r2SCAN+rVV10 predicts that BaMgSbH (P3m1, trigonal) has a valence-band hole effective mass within the ab plane of 0.51 m0 and a hole mass parallel to the c-axis of 1.8 m0.
r2SCAN+rVV10 predicts that RbNaSiS3 (P-1) has a hole mass 20° off [10−1] of 4.2 m0, an effective mass of holes at 19° to the ac-plane normal of 7.2 m0 and a hole mass 15° off [101] of 12 m0.